r2SCAN meta-GGA run on Ba4MgSe5 [R-3m] (remark: without LO-TO splitting) finished: highest Γ-point phonon frequency = 237 1/cm